DFT results

Compound  Symmetry  Case  Theory  Remark  E_form [eV atom⁻¹]
Ni-Ag-Cu-Ir compound NiAg2Cu2Ir2  P1, no. 1  P1 order with 46% unlike pairs  r2SCAN+rVV10  doubtful: it includes the strain energy of another functional's geometry  0.26
strontium lead cobalt carbide (SrPbCo4C4)  I422, no. 97  -  MACE-MPA-0 (machine-learned potential)  -  0.37
vanadium titanium oxide (V2Ti2O7)  C2/m, no. 12  -  PBEsol  -  -2.67
V-Mn-Pd compound V2MnPd9  P4/mmm, no. 123  -  LDA  doubtful: it includes the strain energy of another functional's geometry  -0.18
RbMgNaTe2  I-4m2  -  PET-MAD-S 1.6 (machine-learned potential)  -  -1.18
Ba4AsS3  Pm-3m  -  PBEsol  -  -1.77
zirconium ruthenium silicide (ZrRuSi)  P21/m, no. 11  -  PET-MAD-S 1.6 (machine-learned potential)  -  -0.94
lead tin beryllium selenide (PbSnBeSe3)  I4mm, no. 107  -  HSE06  -  -0.36